r2SCAN+rVV10 predicts that P2₁2₁2₁ BaGeO₃(001) covered by P3̄m1 SrMg₂Sb₂(101̄1) has a separation work of 0.69 J/m2, a shortest nearest-neighbour distance across the interface of 2.00 Å and a potential step due to the interface dipole of 1.57 eV.
r2SCAN+rVV10 predicts that P4/nmm SrTiN₂(001) covered by Pm3̄m Mg₃NF₃(100) has a separation work of 1.05 J/m2, a shortest nearest-neighbour distance across the interface of 2.27 Å and a potential step due to the interface dipole of 0.67 eV.
r2SCAN+rVV10 predicts that Na(110) on ZrO2(001) (baddeleyite structure) (remark: this method failed a lab check: a work of adhesion's change between two substrates) has an ideal work of separation (W_sep) of 0.82 J/m2, a min(W_sep, 2γ_metal) of 0.53 J/m2 and a contact angle of 0 deg.
r2SCAN+rVV10 gives P6/mmm NbB2(0001) on Fdd2 Sr3P4(100) (remark: this method failed a lab check: work of separation) a separation work of 2.68 J/m2.
r2SCAN+rVV10 gives Fe(110) on Ta-terminated TaN(101̄1) (tungsten carbide type) an ideal work of separation (W_sep) of 4.31 J/m2, a min(W_sep, 2γ_metal) of 4.31 J/m2, a contact angle of 59 deg and an interfacial separation of 2.18 Å.
r2SCAN+rVV10 gives K(110) on NaTaO3(120) (orthorhombic perovskite structure) (remark: this method failed a lab check: a work of adhesion's change between two substrates) an ideal work of separation (W_sep) of 0.62 J/m2, a min(W_sep, 2γ_metal) of 0.26 J/m2 and a contact angle of 0 deg.
r2SCAN+rVV10 predicts that I4̄2d ZnGeAs₂(110) covered by P4̄m2 InGaP₂(100) [zincblende (110)] has a separation work of 1.79 J/m2, a smallest atom-to-atom distance between the two slabs of 2.32 Å and an interface dipole barrier of 0.12 eV.
r2SCAN+rVV10 predicts that Pm-3m VIr3(100) on I4/mmm TiGa3(001) has a separation work of 5.86 J/m2, a shortest nearest-neighbour distance across the interface of 2.59 Å and a contact potential difference of 0.93 eV.